DFT results

At the r2SCAN meta-GGA level, an In atom (bonded to 6 O; 3.46 Å from the defect) at interstitial H (charge +1; as a hydroxyl; nearest metals Ga at 2.6 Å, In at 2.7 Å, In at 2.8 Å, In at 2.8 Å and Ga at 3.1 Å) in amorphous In-Ga-O with In:Ga = 2:1 (remark: such values missed their lab check, which had only other elements; a learned potential made the glass) shows a quadrupole coupling constant C_Q of ¹¹⁵In of 303 MHz and an EFG asymmetry parameter η of 0.66.

According to LAK on r²SCAN geometries, an In atom (bonded to 5 O at 2.09 to 2.24 Å) in amorphous In-Zn-O with In:Zn = 2:1 (no defects, quench #3) (remark: such values missed their lab check, which had only other elements; a learned potential made the glass) has a quadrupole coupling constant C_Q of ¹¹⁵In of 196 MHz.

According to r²SCAN with semicore states, an In atom (bonded to 5 O at 2.06 to 2.21 Å) (the lower in coupling of 2 such) in amorphous In-Zn oxide (In:Zn = 5:1) (defect-free, quenched sample 5) (remark: such values missed their lab check, which had only other elements; a learned potential made the glass) has a quadrupole coupling constant C_Q of ¹¹⁵In of 226 MHz.

At the LAK on r²SCAN geometries level, an In atom (bonded to 5 O; 3.56 Å from the defect) at interstitial H (charge +1; as a hydroxyl; nearest metals Ga at 2.5 Å, In at 2.5 Å, Ga at 2.7 Å, In at 2.7 Å and Ga at 3.0 Å) in amorphous In-Ga oxide (In:Ga = 3:1) (remark: such values missed their lab check, which had only other elements; a learned potential made the glass; includes a lasting rearrangement of the glass; the sign means little, as η is near 1) shows a quadrupole coupling constant C_Q of ¹¹⁵In of -191 MHz.